La₃NiO₄ [No. 166] | r²SCAN | density 6.82 g/cm³ | energy above competing phases 49 meV/atom | cohesive energy 6.54 eV/atom | states at Fermi level 0.14 per eV per atom
CoF₃ [No. 140] | r2SCAN+U | density 3.49 g/cm³ | energy above competing phases 18 meV/atom; vs measured: CoF3 (phase not stated): density 3.88 g/cm³ (hexagonal crystals)
ScIrZnGa [No. 31] | r²SCAN | density 10.13 g/cm³ | cohesive energy 4.54 eV/atom | states at Fermi level 0.311 per eV per atom
ScAg₂Sn [No. 129] | r²SCAN | density 7.68 g/cm³ | energy above competing phases 24 meV/atom | cohesive energy 3.61 eV/atom | states at Fermi level 0.31 per eV per atom